(101) surface of α-cristobalite SiO2 with 4.9 Q³ silanols per nm², reaction O-SiHMe(OEt)* + H2O → O-SiHMe(OH)* + EtOH (co-reactant's ligand exchange; following O-H* + SiHMe(OEt)2 → O-SiHMe(OEt)* + EtOH; the grafted Si is bonded to one O of the surface), slab area 1.63 nm² per cell | RPBE//r2SCAN+rVV10 (remark: not checked against measurements) | reactant adsorption energy (negative if bound) -0.35 eV | ΔE_rxn (separated reactants → separated products) -0.17 eV | net energy change from isolated reactants to isolated products at the most favorable site examined -0.27 eV | reaction energy ΔE from non-interacting reactants to adsorbed products, desorption not included -0.40 eV | E_des of the gas-phase product 0.24 eV